Crystal, Space group, Theory, Net moment [μB per atom]
Sr3La4Ge13, Cmcm, PBEsol, 0.0
Na2ThIn2Pb3, Imm2, r2SCAN+rVV10, 0.0
HfZr4N6, Cmcm, r²SCAN, 0.0
TlVO3, P21/m, r2SCAN+rVV10, 0.0